Simulation summary

- C54 TiSi2(001)/Ru(0001) coincidence interface with Mn at a substitutional Si site, 1 solute atom per 0.79 nm², 1:3 surface cell match, 29.9° rotation, Ru strained by 2% and 1.4%, a < b < c setting: GGA-PBEsol (remark: not checked against measurements; an idealized interface, with no sites tried inside the Ru) segregation energy at the most stable site, relative to a substitutional site in bulk TiSi2 (negative = favorable segregation) -0.87 eV
- substitutional Mn_Ti at the coincidence-site interface of C54-structure TiSi2(001) with 3C-SiC(111) terminated by Si, substituting on the most compressed Ti site, one solute atom per 0.59 nm², matched at 3:7 surface cells, rotated by 10.7°, SiC strained by 1.6% and 1%, with a the shortest axis and c the longest: r²SCAN (remark: not checked against measurements; an idealized interface, with no sites tried inside the SiC) ΔE_seg from a substitutional site in bulk TiSi2 (negative = attractive) -0.03 eV
- W substituting for Ti at the coincidence interface of C54 TiSi2(001) with Ta-terminated WC-type TaN(0001), one solute atom per 1.38 nm², matched at 7:19 surface cells, rotated by 4.2°, TaN strained by -1.2% and -1.8%, with a the shortest axis and c the longest: RPBE (remark: not checked against measurements; an idealized interface, with no sites tried inside the TaN) segregation energy at the most stable site, relative to a substitutional site in bulk TiSi2 (negative = favorable segregation) -0.11 eV
- TiSi2 (Strukturbericht C54), (101) twin boundary, Al on Ti site, one solute per 0.80 nm² of boundary, lattice parameters ordered a < b < c: RPBE (remark: not checked against measurements) segregation energy at the most stable site, relative to a substitutional site in bulk TiSi2 (negative = favorable segregation) -0.22 eV